Computed values

crystal & space group & theory & calculated density [g cm⁻³] & atomization energy per atom [eV atom⁻¹] \\
\hline
ZrS & I41md & r2SCAN & 5.72 & 6.17 \\